DFT results

| compound | space group | theory | remark | net spin moment [Bohr magnetons per atom] |
|---|---|---|---|---|
| In₃N | P3̄m1, No. 164 | r2SCAN | - | 0.00 |
| Sc₄BN₅ | R3̄m, No. 166 | r2SCAN | - | 0.00 |
| MgGaAl₂ZrN₅ | R3m, No. 160 | r2SCAN | - | 0.00 |
| CaTiO | P3̄m1, No. 164 | r2SCAN | - | 0.00 |
| aluminium thiophosphate | P4̄2c, No. 112 | r²SCAN+rVV10 | - | 0.00 |
| Mn₃NiSi | P2₁3, No. 198 | r2SCAN | - | 0.00 |
| Heusler ScPd₂Al | - | r2SCAN | - | 0.00 |
| SnGe3Te4 | R3m | r²SCAN+rVV10 | - | 0.00 |
| TaNb₄Mn₄P₄ | I4/m, No. 87 | r2SCAN | - | 0.00 |
| Ni₂MnGeO₆ | P1, No. 1 | r²SCAN+U | the magnetic order is undecided | 0.70 |
| CoGaNbO₆ | P1̄, No. 2 | r²SCAN+U | the magnetic order is undecided | 0.11 |
| BeV3N4 | P63mc | r2SCAN | the magnetic order is undecided | 0.09 |
| BiThPaO₆ | Imm2, No. 44 | r2SCAN | - | 0.00 |
| diterbium trioxide | C2/c, No. 15 | r2SCAN | 4f moments left out | 0.00 |
| CaMnHf2Se6 | Fdd2 | r2SCAN | - | 0.00 |
| perovskite CdVO₃ | - | r²SCAN+U | - | 0.00 |
| gallium(III) fluoride | P6₃22, No. 182 | r²SCAN+U | - | 0.00 |
| CoGaB | I4/mmm, No. 139 | r2SCAN | - | 0.00 |
| zinc silicon diphosphide | P4̄m2, No. 115 | r2SCAN | - | 0.00 |
| Mg₂BeO₃ | Pmn2₁, No. 31 | r2SCAN | - | 0.00 |
| Cs₂BiCu₃S₄ | P2₁/m, No. 11 | r²SCANh | - | 0.00 |
| BaAgP | P6₃/mmc, No. 194 | HSEsol | - | 0.00 |
| B₆C₂F₁₂ | R3̄, No. 148 | HSE06+D3 | - | 0.00 |
| SrYGaTe₄ | P2/c, No. 13 | r2SCAN | - | 0.00 |
| TiTaC | P2₁/m, No. 11 | r2SCAN | - | 0.00 |
| LiNbFeAl | F4̄3m, No. 216 | r2SCAN | - | 0.25 |
| Nb33B6N14 | P321 | PBEsol | - | 0.00 |
| zinc tin diarsenide | R3m, No. 160 | r²SCAN+rVV10 | - | 0.00 |
| LaAl₃O₆ | Cmc2₁, No. 36 | r²SCAN+rVV10 | - | 0.00 |
| CoSi₂Bi | P3̄, No. 147 | r²SCAN+rVV10 | - | 0.00 |
| Mn₂TiWO₆ | P1, No. 1 | r²SCAN+U | - | 0.80 |
| Pb₂NiSi₂O₇Br | P4bm, No. 100 | HSE06 | - | 0.00 |